First-principles data

SrCa3Se8 (space group P2) / PBE0 (remark: doubtful: it includes the strain energy of another functional's geometry) / energy of mixing from SrSe2 and CaSe2 in the C2/c structure: 3.864 meV/atom